Relaxed structures from a DFT study of an N vacancy near the interface of Si3N4 on the polar faces of GaN

They can include metastable forms and reference structures, such as a clean host or a free molecule. Learned potentials proposed many of the starting structures, and made any amorphous part.

A periodic cell (Ga75H21N145Si50, charge +1), relaxed in r2SCAN:
291
Lattice="11.4786 0 0 -0.4415 11.4701 0 -0.2932 -0.2245 23.9293" pbc="T T T"
H 7.274 10.257 0.041
N 10.152 1.181 0.46
N 0.017 6.587 0.533
N 1.693 0.41 0.825
N 7.006 1.941 0.794
N 3.865 2.706 0.827
N 0.769 3.532 0.832
N 9.206 4.362 0.775
N 6.174 4.963 0.83
N 3.064 5.747 0.834
N 2.171 8.829 0.828
N 10.547 9.604 0.791
N 4.302 11.064 0.806
N 5.272 8.047 0.895
N 8.313 7.323 0.96
N 7.422 10.374 1.03
Ga 8.749 2.462 1.303
Ga 1.786 6.999 1.344
Ga 9.24 10.932 1.344
Ga 0.404 1.644 1.366
Ga 5.709 3.145 1.447
Ga 10.969 4.839 1.446
Ga 4.756 6.232 1.41
Ga 10.141 7.813 1.364
Ga 0.851 10.161 1.388
Ga 6.535 0.248 1.463
Ga 3.372 0.889 1.458
Ga 2.591 4.062 1.458
Ga 7.882 5.54 1.541
Ga 3.919 9.301 1.507
Ga 7.002 8.582 1.576
N 0.359 1.72 3.338
N 8.799 2.479 3.299
N 1.696 7.068 3.335
N 10.114 7.827 3.321
N 9.225 10.915 3.312
N 6.538 0.181 3.408
N 3.477 0.935 3.402
N 5.663 3.238 3.389
N 2.577 3.983 3.399
N 10.982 4.809 3.36
N 7.888 5.533 3.44
N 4.817 6.296 3.381
N 3.914 9.344 3.418
N 0.821 10.107 3.358
N 7.006 8.593 3.477
Ga 1.687 0.432 3.993
Ga 10.099 1.213 4.009
Ga 7.017 1.974 3.988
Ga 3.903 2.718 4.036
Ga 0.814 3.487 4.005
Ga 9.226 4.244 4.01
Ga 6.102 5.015 4.037
Ga 3.026 5.789 3.982
Ga -0.042 6.584 4.023
Ga 8.361 7.327 4.042
Ga 2.124 8.84 4.018
Ga 10.54 9.628 3.985
Ga 7.458 10.409 4.019
Ga 5.231 8.062 4.066
Ga 4.345 11.141 4.058
N 7.01 1.976 5.948
N 3.021 5.795 5.945
N 10.531 9.638 5.94
N 1.691 0.446 5.96
N 10.096 1.211 5.966
N 3.903 2.733 5.981
N 0.813 3.497 5.957
N 9.22 4.261 5.953
N 6.114 5.023 5.973
N -0.064 6.573 5.966
N 8.347 7.339 5.975
N 5.227 8.087 5.997
N 2.131 8.865 5.964
N 7.454 10.407 5.966
N 4.344 11.151 5.998
Ga 6.558 0.198 6.609
Ga 3.448 0.955 6.624
Ga 0.383 1.72 6.627
Ga 8.766 2.48 6.6
Ga 5.673 3.234 6.599
Ga 2.578 4.014 6.601
Ga 10.986 4.779 6.596
Ga 7.887 5.545 6.568
Ga 4.782 6.292 6.601
Ga 1.713 7.078 6.591
Ga 10.108 7.87 6.608
Ga 7.005 8.619 6.583
Ga 3.892 9.365 6.611
Ga 0.811 10.141 6.62
Ga 9.217 10.9 6.617
N 8.758 2.494 8.55
N 5.666 3.234 8.547
N 10.992 4.79 8.546
N 7.88 5.566 8.503
N 4.786 6.291 8.546
N 1.714 7.091 8.53
N 6.997 8.631 8.524
N 6.545 0.195 8.568
N 3.445 0.965 8.577
N 0.388 1.723 8.595
N 2.574 4.016 8.557
N 10.109 7.904 8.555
N 3.887 9.363 8.55
N 0.815 10.147 8.589
N 9.212 10.906 8.576
Ga 9.204 4.303 9.127
Ga 6.128 5.017 9.146
Ga -0.054 6.601 9.136
Ga 8.333 7.356 9.118
Ga 5.232 8.091 9.127
Ga 10.087 1.224 9.195
Ga 6.991 1.979 9.194
Ga 3.896 2.748 9.213
Ga 0.828 3.51 9.234
Ga 3.007 5.802 9.183
Ga 2.13 8.86 9.219
Ga 7.44 10.402 9.193
Ga 4.317 11.144 9.183
Ga 1.707 0.441 9.278
Ga 10.546 9.679 9.281
N 8.34 7.388 11.035
N 10.062 1.245 11.135
N 9.192 4.351 11.052
N 6.137 4.995 11.096
N 2.995 5.812 11.124
N -0.062 6.643 11.056
N 5.244 8.071 11.061
N 4.277 11.108 11.124
N 6.99 1.972 11.167
N 3.893 2.762 11.168
N 0.812 3.525 11.231
N 2.138 8.842 11.18
N 7.421 10.412 11.166
N 1.714 0.432 11.254
N 10.553 9.748 11.316
Ga 10.956 4.876 11.643
Ga 4.791 6.276 11.649
Ga 6.469 0.172 11.733
Ga 8.777 2.571 11.687
Ga 7.863 5.635 11.705
Ga 10.089 7.904 11.726
Ga 6.997 8.601 11.691
Ga 3.924 9.296 11.733
Ga 0.349 1.708 11.847
Ga 5.662 3.233 11.762
Ga 1.671 7.058 11.81
Ga 3.478 0.973 11.873
Ga 2.587 4.056 11.878
Ga 9.128 11.002 11.857
Ga 0.923 10.118 12.004
H 3.693 1.119 13.448
H 0.224 1.479 13.387
N 8.987 2.954 13.536
N 5.002 6.156 13.536
N 6.106 0.059 13.584
N 10.792 5.223 13.579
N 8.071 5.788 13.628
N 9.989 7.838 13.627
N 6.983 8.315 13.59
N 2.908 4.308 13.747
N 1.392 7.152 13.737
N 4.052 8.714 13.735
N 9.034 -0.003 13.943
N 5.573 3.193 13.888
H -0.017 4.551 13.983
N 1.569 9.845 13.975
H 6.537 3.493 14.085
Si 9.152 4.586 14.058
Si 8.394 7.435 14.14
H 4.25 9.657 14.104
Si 5.487 7.646 14.163
Si 4.492 4.733 14.277
Si -0.227 6.857 14.262
H 0.446 2.627 14.409
Si 2.374 8.36 14.468
H 9.333 10.965 14.485
Si 5.668 1.408 14.613
Si 6.971 11.201 14.636
Si 8.879 1.718 14.694
N 0.547 3.376 15.101
Si 2.153 3.923 15.219
N 7.309 1.412 15.306
Si 0.913 10.611 15.285
N 1.555 0.814 15.582
N 9.195 4.315 15.72
N 10.689 10.653 15.706
N 3.388 2.767 15.8
N 10.112 1.823 15.924
N 5.684 7.673 15.881
N 8.46 7.881 15.852
N 4.74 0.585 15.998
N 4.542 4.999 15.977
N -0.418 6.804 16.017
N 6.595 10.204 15.958
Si 10.618 3.452 16.123
N 2.792 8.04 16.16
Si -0.083 0.805 16.323
Si 3.065 1.222 16.311
H 9.038 5.093 16.346
N 1.852 5.247 16.366
Si 7.028 8.593 16.43
Si 4.548 3.51 16.836
H 6.753 2.632 16.861
Si 9.788 7.601 16.901
Si 4.362 7.937 16.867
N 1.293 10.016 16.928
Si 5.264 10.871 16.924
Si 3.33 5.453 17.144
Si 0.422 5.732 17.148
Si -0.355 10.189 17.325
N 6.055 3.063 17.477
N 4.237 9.588 17.526
N 11.037 4.187 17.578
Si 2.5 9.139 17.627
H 6.751 6.148 17.838
N -0.129 0.302 18.042
N 2.731 1.353 17.981
N 10.306 8.908 17.967
N 3.492 4.017 18.119
N 9.37 6.452 18.087
N 3.998 6.717 18.066
N 6.867 0.075 18.224
N 7.066 8.721 18.156
H 8.912 1.971 18.325
H 2.174 0.608 18.376
N 0.564 6.683 18.618
Si 7.896 5.993 18.762
Si 9.941 3.835 18.945
Si 7.402 10.262 18.909
Si 2.734 2.758 18.961
Si 6.629 3.689 18.994
N 8.207 4.32 18.952
N 9.592 2.138 19.067
Si 10.361 0.662 19.44
Si 10.516 6.47 19.384
N 2.097 8.802 19.367
Si 6.083 0.843 19.501
N 8.977 10.633 19.536
Si 4.212 6.178 19.726
Si 6.483 8.05 19.725
Si 10.11 9.254 19.678
N 1.277 2.986 19.912
N 5.407 4.748 19.873
N 10.774 4.893 20.043
Si 1.575 7.207 19.96
N 6.402 2.372 20.124
N 4.495 11.258 20.099
N 2.537 5.793 20.247
N 7.481 6.784 20.246
N 3.776 2.354 20.269
N 9.864 7.73 20.345
N 4.875 7.803 20.287
N 6.62 9.676 20.337
N 2.149 0.272 20.521
Si 1.003 4.578 20.567
N -0.04 9.847 20.648
Si 1.701 10.008 20.627
Si 3.745 0.755 20.837
Si 5.03 3.334 20.789
Si 4.699 9.535 20.916
Si 1.13 1.578 21.041
N 10.976 0.924 21.139
H -0.399 10.666 21.154
Si 8.65 7.3 21.487
H 0.138 8.165 21.535
N 0.654 7.285 21.56
N 3.081 9.759 21.761
Si 7.227 10.005 21.947
N 8.318 0.219 22.172
N 0.69 4.766 22.276
N 8.161 8.663 22.348
N 4.773 3.562 22.446
H 5.96 5.928 22.433
N 9.448 5.943 22.382
N 5.491 10.024 22.446
N 4.099 0.886 22.495
Si 9.775 1.21 22.528
N 1.703 2.294 22.518
N 10.056 2.97 22.56
H 7.573 0.704 22.694
Si -0.234 6.168 22.653
Si 8.851 4.309 22.918
Si 3.49 2.39 23.039
Si 0.358 3.3 23.045
Si 6.092 4.576 23.038
Si 4.025 10.762 22.999
H 1.947 8.616 23.736
H 10.184 9.368 23.699
H 5.022 7.897 23.806
H 7.959 7.222 23.877

A periodic cell (Ga75H21N145Si50, charge +1), relaxed in r2SCAN:
291
Lattice="11.4786 0 0 -0.4415 11.4701 0 -0.2932 -0.2245 23.9293" pbc="T T T"
H 7.142 10.34 0.021
N 10.132 1.218 0.412
N 9.044 4.383 0.516
N 0.012 6.587 0.498
N 5.837 5.065 0.698
N 3.212 5.681 0.703
N 1.649 0.388 0.849
N 6.911 1.984 0.763
N 0.702 3.565 0.823
N 2.16 8.818 0.795
N 10.498 9.605 0.758
N 4.265 11.089 0.791
N 3.737 2.66 0.853
N 8.236 7.358 0.863
N 5.226 8.104 0.966
N 7.375 10.427 1.001
Ga 8.669 2.494 1.185
Ga 0.36 1.646 1.343
Ga 10.827 4.847 1.345
Ga 7.688 5.548 1.267
Ga 1.773 6.989 1.258
Ga 10.081 7.81 1.311
Ga 9.2 10.963 1.292
Ga 5.613 3.193 1.36
Ga 0.796 10.136 1.374
Ga 6.483 0.293 1.454
Ga 3.323 0.852 1.496
Ga 2.507 4.017 1.486
Ga 3.876 9.363 1.517
Ga 6.985 8.644 1.564
Ga 4.773 6.375 1.692
N 8.748 2.493 3.216
N 7.791 5.536 3.249
N 1.692 7.037 3.245
N 0.321 1.724 3.316
N 5.598 3.261 3.335
N 10.899 4.816 3.273
N 10.066 7.824 3.269
N 0.78 10.088 3.345
N 9.188 10.926 3.273
N 6.491 0.194 3.399
N 3.428 0.937 3.424
N 2.522 4.017 3.391
N 3.871 9.364 3.426
N 4.748 6.331 3.536
N 6.968 8.611 3.462
Ga 6.968 1.997 3.941
Ga 9.137 4.267 3.921
Ga 1.634 0.425 3.992
Ga 10.046 1.232 3.967
Ga 3.861 2.727 4.029
Ga 0.736 3.497 3.975
Ga 6.082 5.001 4.032
Ga -0.087 6.577 3.954
Ga 8.306 7.3 3.973
Ga 2.087 8.831 4.003
Ga 10.487 9.626 3.958
Ga 7.428 10.431 4.006
Ga 2.953 5.789 4.059
Ga 5.206 8.13 4.12
Ga 4.308 11.16 4.077
N 10.058 1.219 5.93
N 6.972 1.985 5.912
N 0.776 3.503 5.925
N 9.176 4.273 5.882
N -0.085 6.573 5.906
N 8.312 7.326 5.919
N 2.101 8.853 5.949
N 10.495 9.635 5.914
N 1.653 0.443 5.955
N 3.866 2.74 5.971
N 6.088 5.022 5.96
N 2.981 5.794 5.98
N 5.203 8.1 6.026
N 7.426 10.41 5.951
N 4.313 11.154 6.008
Ga 6.534 0.205 6.603
Ga 3.412 0.959 6.627
Ga 0.344 1.723 6.612
Ga 8.732 2.492 6.567
Ga 5.642 3.234 6.599
Ga 2.536 4.006 6.617
Ga 10.943 4.783 6.562
Ga 7.86 5.545 6.562
Ga 4.76 6.293 6.613
Ga 1.671 7.079 6.609
Ga 10.075 7.861 6.573
Ga 6.993 8.62 6.584
Ga 3.858 9.369 6.631
Ga 0.776 10.134 6.612
Ga 9.19 10.907 6.602
N 8.74 2.495 8.52
N 5.646 3.231 8.543
N 10.973 4.787 8.516
N 7.862 5.561 8.493
N 1.697 7.083 8.539
N 10.092 7.893 8.525
N 6.986 8.623 8.521
N 6.53 0.192 8.559
N 3.426 0.962 8.576
N 0.369 1.725 8.581
N 2.557 4.011 8.563
N 4.771 6.282 8.551
N 3.871 9.354 8.56
N 0.798 10.138 8.579
N 9.198 10.905 8.559
Ga 9.19 4.296 9.123
Ga -0.075 6.594 9.137
Ga 8.322 7.348 9.123
Ga 5.221 8.079 9.146
Ga 10.068 1.225 9.189
Ga 6.978 1.976 9.191
Ga 3.879 2.743 9.23
Ga 0.812 3.509 9.242
Ga 6.113 5.011 9.165
Ga 2.996 5.794 9.209
Ga 2.114 8.855 9.232
Ga 7.428 10.396 9.193
Ga 4.302 11.14 9.19
Ga 1.685 0.435 9.278
Ga 10.528 9.671 9.276
N 9.195 4.34 11.044
N 8.342 7.374 11.036
N 10.057 1.242 11.128
N 6.137 4.981 11.113
N -0.063 6.632 11.055
N 5.244 8.046 11.08
N 4.274 11.094 11.125
N 6.989 1.96 11.157
N 3.89 2.751 11.18
N 0.826 3.525 11.239
N 3.003 5.799 11.152
N 2.141 8.829 11.183
N 7.421 10.396 11.16
N 1.703 0.421 11.251
N 10.547 9.736 11.309
Ga 6.47 0.158 11.735
Ga 8.771 2.564 11.696
Ga 10.958 4.864 11.652
Ga 7.869 5.62 11.721
Ga 4.796 6.252 11.715
Ga 10.089 7.894 11.736
Ga 6.998 8.587 11.708
Ga 5.663 3.212 11.781
Ga 1.673 7.048 11.822
Ga 3.929 9.281 11.757
Ga 3.47 0.957 11.879
Ga 0.345 1.707 11.85
Ga 2.607 4.049 11.94
Ga 9.124 10.998 11.866
Ga 0.925 10.101 12.009
H 3.668 1.091 13.447
H 0.215 1.519 13.39
N 8.966 2.951 13.545
N 6.124 0.025 13.577
N 10.81 5.198 13.584
N 8.096 5.775 13.637
N 5.033 6.11 13.609
N 10.011 7.817 13.635
N 7 8.292 13.601
N 1.419 7.122 13.749
N 2.986 4.272 13.815
N 4.075 8.683 13.75
N 9.049 -0.009 13.933
N 5.61 3.137 13.883
H 0.008 4.536 13.996
N 1.594 9.812 13.96
H 6.587 3.396 14.075
Si 9.168 4.572 14.082
H 4.275 9.623 14.129
Si 8.414 7.42 14.156
Si 5.513 7.619 14.205
Si -0.202 6.833 14.268
Si 4.59 4.656 14.371
H 0.5 2.673 14.452
Si 2.405 8.331 14.492
H 9.354 10.964 14.474
Si 5.671 1.358 14.626
Si 6.989 11.178 14.639
Si 8.878 1.714 14.708
N 0.597 3.409 15.157
N 7.312 1.383 15.309
Si 2.221 3.912 15.29
Si 0.941 10.608 15.254
N 1.576 0.815 15.526
N 9.235 4.322 15.748
N 10.713 10.654 15.661
N 4.714 0.503 15.946
N 10.144 1.837 15.897
N 3.425 2.764 15.893
N 5.715 7.667 15.915
N 8.485 7.856 15.866
N -0.364 6.774 16.019
N 6.629 10.199 15.971
N 4.757 4.856 16.104
Si 10.652 3.459 16.165
N 2.835 8.033 16.189
Si -0.059 0.807 16.275
Si 3.074 1.196 16.3
H 9.072 5.109 16.362
N 1.998 5.251 16.43
Si 7.061 8.599 16.457
Si 9.824 7.568 16.899
Si 4.408 7.94 16.925
N 1.314 10.024 16.897
Si 4.618 3.371 17.014
Si 5.306 10.897 16.969
H 6.529 2.114 17.196
Si 3.496 5.406 17.228
Si 0.533 5.745 17.155
Si -0.341 10.188 17.28
N 4.267 9.594 17.544
N -0.372 4.197 17.613
Si 2.537 9.171 17.608
N 5.785 2.437 17.816
H 6.811 6.026 17.839
N 10.329 8.905 17.926
N -0.115 0.306 17.995
N 2.654 1.352 17.953
N 9.41 6.416 18.093
N 4.116 6.704 18.14
N 6.831 0.157 18.248
N 3.58 4.027 18.246
N 7.084 8.772 18.171
H 2.059 0.635 18.342
H 8.757 2.133 18.601
N 0.624 6.732 18.597
Si 7.932 5.961 18.79
Si 7.359 10.374 18.905
Si 2.799 2.721 18.964
Si 10.075 3.872 19.029
N 9.648 2.19 19.09
Si 5.852 1.348 19.273
N 8.369 4.399 19.321
N 2.131 8.839 19.346
Si 10.356 0.663 19.378
Si 10.586 6.484 19.373
N 8.987 10.652 19.482
Si 10.13 9.285 19.623
Si 6.516 8.12 19.727
Si 4.315 6.277 19.876
Si 1.623 7.258 19.938
N 5.003 -0.118 20.027
N 4.062 2.243 20.049
N 1.455 3.009 20.028
N 10.97 4.935 20.073
N 7.515 6.848 20.243
N 2.588 5.858 20.297
N 9.923 7.76 20.306
N 4.915 7.92 20.316
N 6.653 9.736 20.346
N 5.485 4.938 20.368
N 2.169 0.314 20.5
N 6.465 2.512 20.624
Si 7.282 4.029 20.605
Si 1.182 4.636 20.615
N -0.009 9.872 20.595
Si 1.734 10.048 20.589
Si 3.799 0.72 20.807
Si 4.793 9.707 20.838
Si 4.94 3.416 20.929
Si 1.109 1.554 21.027
N 10.975 0.907 21.08
H -0.38 10.68 21.107
Si 8.708 7.374 21.443
H 0.173 8.205 21.532
N 0.708 7.335 21.565
N 3.125 9.839 21.717
Si 7.265 10.069 21.936
N 8.361 0.259 22.12
N 0.788 4.786 22.328
N 9.526 6 22.306
N 8.222 8.726 22.331
H 7.548 0.831 22.378
N 4.04 3.669 22.414
N 5.529 10.123 22.447
N 4.05 0.927 22.491
Si 9.802 1.217 22.458
N 10.123 2.986 22.473
N 1.528 2.163 22.581
Si 8.929 4.334 22.609
Si -0.185 6.194 22.605
H 4.467 6.275 22.615
Si 0.318 3.31 23.024
Si 4.033 10.8 22.971
Si 3.221 2.276 23.077
Si 4.225 5.059 23.402
H 1.946 8.654 23.704
H 10.131 9.37 23.666
H 7.904 7.381 23.793
H 4.946 7.846 23.875

A periodic cell (Ga75H21N145Si50, charge +1), relaxed in r2SCAN:
291
Lattice="11.4786 0 0 -0.4415 11.4701 0 -0.2932 -0.2245 23.9293" pbc="T T T"
H 7.217 10.314 0.025
N 10.195 1.193 0.466
N 9.111 4.332 0.5
N 0.046 6.574 0.493
N 5.917 5.065 0.704
N 3.288 5.673 0.679
N 1.699 0.386 0.841
N 6.98 1.962 0.758
N 3.829 2.662 0.839
N 2.205 8.81 0.783
N 10.546 9.595 0.762
N 4.308 11.084 0.785
N 0.806 3.563 0.853
N 8.295 7.345 0.866
N 5.277 8.103 0.962
N 7.426 10.413 1.008
Ga 8.726 2.473 1.219
Ga 7.761 5.532 1.249
Ga 1.829 6.974 1.232
Ga 10.898 4.829 1.342
Ga 10.131 7.801 1.318
Ga 9.249 10.94 1.321
Ga 6.525 0.276 1.449
Ga 0.43 1.646 1.369
Ga 5.689 3.188 1.353
Ga 0.847 10.132 1.369
Ga 3.377 0.859 1.475
Ga 2.609 4.017 1.488
Ga 3.921 9.357 1.508
Ga 7.034 8.627 1.565
Ga 4.831 6.37 1.679
N 8.794 2.485 3.23
N 7.844 5.526 3.239
N 1.734 7.029 3.228
N 0.366 1.72 3.329
N 5.651 3.254 3.33
N 10.944 4.806 3.268
N 10.11 7.82 3.273
N 0.82 10.085 3.339
N 9.229 10.918 3.289
N 6.532 0.187 3.395
N 3.47 0.937 3.411
N 2.579 4.013 3.392
N 3.91 9.359 3.418
N 4.794 6.327 3.526
N 7.009 8.604 3.462
Ga 7.009 1.988 3.944
Ga 9.182 4.263 3.923
Ga -0.042 6.571 3.947
Ga 1.682 0.42 3.99
Ga 10.091 1.225 3.976
Ga 3.911 2.722 4.025
Ga 0.788 3.497 3.972
Ga 6.129 4.998 4.021
Ga 8.348 7.292 3.969
Ga 2.125 8.824 3.992
Ga 10.531 9.62 3.963
Ga 7.464 10.423 4.008
Ga 2.999 5.789 4.051
Ga 5.244 8.125 4.112
Ga 4.345 11.156 4.067
N 10.088 1.219 5.934
N 7.001 1.983 5.911
N 0.806 3.505 5.921
N 9.206 4.273 5.881
N -0.057 6.572 5.9
N 8.34 7.325 5.915
N 2.127 8.853 5.939
N 10.524 9.635 5.915
N 1.683 0.443 5.951
N 3.897 2.741 5.965
N 6.118 5.023 5.951
N 3.01 5.797 5.973
N 5.229 8.101 6.019
N 7.454 10.41 5.951
N 4.34 11.154 5.999
Ga 6.559 0.205 6.599
Ga 3.44 0.961 6.62
Ga 0.373 1.725 6.609
Ga 8.759 2.492 6.566
Ga 5.671 3.236 6.593
Ga 2.566 4.008 6.609
Ga 10.972 4.784 6.559
Ga 7.887 5.545 6.557
Ga 4.788 6.295 6.604
Ga 1.697 7.082 6.602
Ga 10.101 7.861 6.569
Ga 7.018 8.619 6.578
Ga 3.882 9.37 6.621
Ga 0.804 10.135 6.609
Ga 9.217 10.906 6.601
N 8.754 2.501 8.517
N 5.661 3.237 8.536
N 10.985 4.793 8.512
N 7.875 5.566 8.487
N 4.783 6.289 8.541
N 1.706 7.092 8.531
N 10.102 7.9 8.519
N 6.997 8.629 8.514
N 6.543 0.197 8.553
N 3.439 0.969 8.568
N 0.382 1.731 8.577
N 2.569 4.018 8.555
N 3.879 9.36 8.551
N 0.81 10.146 8.574
N 9.211 10.911 8.557
Ga 9.201 4.303 9.117
Ga -0.066 6.602 9.131
Ga 8.332 7.355 9.116
Ga 5.23 8.087 9.136
Ga 10.08 1.231 9.185
Ga 6.99 1.982 9.185
Ga 3.891 2.75 9.218
Ga 0.823 3.516 9.235
Ga 6.124 5.018 9.155
Ga 3.005 5.803 9.197
Ga 2.123 8.863 9.229
Ga 7.44 10.401 9.187
Ga 4.313 11.146 9.178
Ga 1.698 0.443 9.272
Ga 10.539 9.677 9.272
N 9.191 4.35 11.039
N -0.072 6.647 11.047
N 8.335 7.386 11.028
N 10.056 1.252 11.125
N 6.132 4.993 11.101
N 2.994 5.814 11.138
N 5.237 8.06 11.068
N 4.272 11.105 11.111
N 1.705 0.434 11.245
N 6.99 1.971 11.15
N 3.89 2.763 11.166
N 0.82 3.537 11.231
N 2.132 8.846 11.181
N 7.42 10.405 11.152
N 10.543 9.749 11.304
Ga 10.952 4.879 11.643
Ga 6.468 0.168 11.721
Ga 8.77 2.575 11.692
Ga 7.861 5.633 11.708
Ga 4.789 6.265 11.697
Ga 10.079 7.908 11.731
Ga 6.989 8.598 11.7
Ga 3.921 9.295 11.746
Ga 0.345 1.718 11.841
Ga 5.661 3.224 11.772
Ga 1.662 7.062 11.816
Ga 3.474 0.97 11.864
Ga 2.601 4.062 11.919
Ga 9.119 11.009 11.861
Ga 0.912 10.12 12.01
H 3.691 1.11 13.437
H 0.214 1.513 13.381
N 8.952 2.967 13.545
N 6.104 0.024 13.557
N 10.783 5.224 13.57
N 8.066 5.789 13.624
N 5.008 6.129 13.589
N 9.973 7.841 13.631
N 6.968 8.306 13.592
N 1.378 7.155 13.737
N 4.035 8.709 13.735
N 2.963 4.292 13.789
N 9.026 0.008 13.93
N 5.586 3.15 13.862
H -0.016 4.564 13.982
N 1.528 9.848 13.973
H 6.56 3.403 14.071
Si 9.143 4.594 14.07
H 4.242 9.646 14.119
Si 8.377 7.433 14.151
Si 5.474 7.639 14.19
Si 4.566 4.674 14.346
Si -0.241 6.858 14.261
H 0.472 2.675 14.41
Si 2.355 8.371 14.477
H 9.325 10.983 14.482
Si 5.624 1.356 14.597
Si 6.961 11.182 14.628
Si 8.839 1.726 14.703
N 0.568 3.418 15.11
N 7.272 1.389 15.291
Si 2.192 3.92 15.257
Si 0.873 10.624 15.283
N 1.52 0.83 15.558
N 9.221 4.356 15.738
N 10.643 10.688 15.7
N 3.387 2.759 15.848
N 4.675 0.494 15.915
N 10.091 1.865 15.92
N 5.658 7.679 15.901
N 8.438 7.849 15.865
N 6.595 10.194 15.95
N -0.42 6.785 16.016
Si 10.633 3.481 16.118
N 4.725 4.863 16.075
N 2.765 8.092 16.159
Si -0.108 0.839 16.304
Si 3.044 1.202 16.296
H 9.046 5.13 16.365
N 1.967 5.277 16.382
Si 7.013 8.593 16.452
Si 9.758 7.559 16.922
Si 4.337 7.963 16.893
N 1.236 10.05 16.936
Si 5.274 10.892 16.942
Si 4.581 3.373 16.97
H 6.49 2.108 17.117
Si 0.523 5.789 17.127
Si 3.462 5.412 17.199
Si -0.422 10.219 17.317
N 4.219 9.613 17.521
N -0.347 4.165 17.58
Si 2.486 9.196 17.606
N 5.746 2.416 17.745
H 6.759 5.92 17.888
N 10.251 8.922 17.945
N -0.215 0.368 18.037
N 2.667 1.35 17.961
N 9.335 6.397 18.114
N 4.004 6.747 18.09
N 6.828 0.142 18.218
N 3.525 4.017 18.178
N 7.056 8.761 18.165
H 2.112 0.615 18.37
H 8.867 2.107 18.551
N 0.555 6.786 18.558
Si 7.854 5.873 18.865
Si 7.339 10.354 18.903
Si 2.835 2.723 18.973
Si 10.159 3.928 18.986
Si 5.825 1.329 19.204
N 8.468 4.34 19.274
N 2.101 8.858 19.345
N 9.495 2.198 19.364
Si 10.54 6.494 19.356
Si 10.346 0.625 19.499
N 8.965 10.638 19.556
Si 6.488 8.092 19.727
Si 10.111 9.272 19.659
Si 4.2 6.321 19.829
Si 1.539 7.297 19.926
N 5.001 -0.138 19.993
N 4.154 2.275 20.027
N 1.486 3.017 20.038
N 11.012 4.952 20.056
N 5.24 5.086 20.233
N 2.482 5.901 20.249
N 7.482 6.823 20.273
N 9.902 7.746 20.328
N 4.863 7.962 20.263
N 6.662 9.716 20.349
N 2.215 0.332 20.509
N 6.547 2.465 20.479
Si 8.032 3.25 20.511
Si 1.217 4.661 20.608
N -0.001 9.877 20.596
Si 1.754 10.064 20.602
Si 3.859 0.755 20.797
Si 5.089 3.559 20.802
Si 4.791 9.7 20.821
N 11.033 0.886 21.137
Si 1.172 1.569 21.052
H -0.373 10.656 21.146
Si 8.682 7.321 21.451
N 0.676 7.36 21.585
H 0.139 8.226 21.587
N 3.134 9.833 21.731
Si 7.281 10.034 21.936
N 8.431 0.231 22.189
N 0.828 4.794 22.325
N 9.533 5.918 22.291
N 8.221 8.68 22.349
N 4.23 3.664 22.391
N 5.552 10.106 22.439
N 4.141 0.922 22.476
N 10.307 2.915 22.548
Si 9.903 1.157 22.554
N 1.667 2.187 22.582
Si 9.095 4.201 22.607
Si -0.174 6.18 22.603
H 4.57 6.298 22.617
H 7.664 0.736 22.655
Si 3.373 2.304 23.049
Si 4.066 10.79 22.962
Si 0.467 3.308 23.06
Si 4.34 5.06 23.37
H 1.994 8.655 23.692
H 10.168 9.36 23.67
H 7.958 7.384 23.798
H 4.998 7.846 23.871
